Calculated properties

B₅P₂AsBiSb (P1) / optB86b-vdW / formation enthalpy: 0.1 eV per atom